First-principles data

* TiNbV4 in F-43m: SevenNet-0 (machine-learned potential) bulk modulus 175 GPa
* TaNb2Ag6In3 in No. 65: PBEsol bulk modulus 118 GPa